{"compound": "CdSe4Y2", "space_group": "No. 227", "system": "at 1.5 GPa", "method": "PET-MAD-S 1.6 (machine-learned potential)", "enthalpy relative to the P3m1 phase [meV/atom]": -394.3}